Simulation summary

compound	system	functional	remark	result
a-InGaZnO4 at a low density of 5.53 g/cm³	O atom (of a hydroxyl; neighbours Zn at 2.03 Å (which has 4 O), Zn at 2.05 Å (4 O), In at 2.47 Å (6 O); H at 0.968 Å; 0.97 Å from the defect) at interstitial H (charge +1; as a hydroxyl; nearest metals Zn at 2.5 Å, Zn at 2.5 Å, In at 2.8 Å, Zn at 3.4 Å and In at 3.5 Å)	r2SCAN with half a core hole	such values missed their lab check; a learned potential made the glass	shift in the O K-edge absorption threshold with respect to the same atom without the defect 2.41 eV; O K-edge XAS spectral centroid relative to that of the same atom in the absence of the defect 1.42 eV
P at the coincidence interface of Mo(110) with Ti(0001)	one solute atom per 1.05 nm², matched at 15:14 surface cells, rotated by 0.4°, Ti strained by 1.4% and -0.6%	r2SCAN	this method missed its lab check; an idealized interface, with no sites tried inside the Ti; the partner has distorted; the host has moments that may be an artifact	Rice-Wang embrittlement energy per solute atom, signed negative for embrittlers and positive for cohesion enhancers, solute ending up on the Mo fracture surface 0.30 eV; solute-induced change in work of separation, with the solute on the Mo side after fracture 0.05 J/m2